{"compound": "ordered AlSb0.75As0.25", "space_group": "#215", "system": "interstitial B, chemically ordered alloy", "method": "DD-RSH-CAM", "remark": "a lower state may be missing; this method missed its lab check", "most positive stable charge state [e]": 1, "minimum stable charge state [e]": -1}
{"compound": "ordered Mg0.25Zn0.75Se", "space_group": "#215", "system": "interstitial P, chemically ordered alloy", "method": "r2SCAN with HSE06 band edges", "remark": "a lower state may be missing; the guest may have taken a host atom's site; a charge may not be stable; a further charge may be stable", "most positive stable charge state [e]": 3}